Simulation summary

SnY (space group Pnma) by r2SCAN meta-GGA -> mean Bader charge (Y) 1.52 e, mean Bader charge (Sn) -1.52 e
Ba5Si2As (space group I4/mcm) by r2SCAN meta-GGA -> mean Bader charge (Ba) 1.09 e, mean Bader charge (Si) -1.65 e, mean Bader charge (As) -1.95 e
O6Y3Zr (space group R-3) by r2SCAN meta-GGA -> mean Bader charge (Y) 2.17 e, mean Bader charge (Zr) 2.25 e, mean Bader charge (O) -1.46 e
ErGaNi (space group Pnma) by r2SCAN meta-GGA -> mean Bader charge (Er) 1.52 e, mean Bader charge (Ni) -0.99 e, mean Bader charge (Ga) -0.53 e
AuLa3O (space group Cmcm) by r2SCAN+rVV10 -> mean Bader charge (La) 1.13 e, mean Bader charge (Au) -1.93 e, mean Bader charge (O) -1.45 e
Al5GaRh6 (space group Cmmm) by r2SCAN meta-GGA -> mean Bader charge (Rh) -1.84 e, mean Bader charge (Ga) 0.61 e, mean Bader charge (Al) 2.09 e
Ag4Au4Te (space group I4/mmm) by r2SCAN meta-GGA -> mean Bader charge (Ag) 0.20 e, mean Bader charge (Au) -0.20 e, mean Bader charge (Te) -0.01 e
AgBr6KMn2 (space group C2/c) by r2SCAN+U+rVV10 -> mean Bader charge (K) 0.84 e, mean Bader charge (Ag) 0.50 e, mean Bader charge (Mn) 1.32 e, mean Bader charge (Br) -0.66 e
B6Ni20V3 (space group Fm-3m) by r2SCAN meta-GGA -> mean Bader charge (V) 1.23 e, mean Bader charge (Ni) -0.10 e, mean Bader charge (B) -0.29 e
Cs4ScSe8Y3 (space group R-3m) by r2SCAN+rVV10 -> mean Bader charge (Cs) 0.77 e, mean Bader charge (Y) 1.97 e, mean Bader charge (Sc) 1.84 e, mean Bader charge (Se) -1.36 e
RhSnTe4 (space group C2/m) by r2SCAN+rVV10 -> mean Bader charge (Rh) -0.15 e, mean Bader charge (Sn) 0.78 e, mean Bader charge (Te) -0.16 e
MnPd3Sb (space group P4/mmm) by r2SCAN meta-GGA -> mean Bader charge (Mn) 0.90 e, mean Bader charge (Pd) -0.39 e, mean Bader charge (Sb) 0.27 e